Task: estimate the DFT-r2SCAN result for PtIrRhNb (Pmmm).
Answer: calculated band gap with SOC 0.00 eV

Q: What does DFT-r2SCAN give for SnY4AsS2 (Imma)?
A: The calculated band gap with SOC is 0.00 eV.

Q: What does r2SCAN+rVV10 give for Bi4SnSr (C2/m)?
A: The calculated band gap with SOC is 0.00 eV.

Q: What does DFT-HSE06 give for Bi5InMg6 (P-1)?
A: The calculated band gap with SOC is 0.00 eV.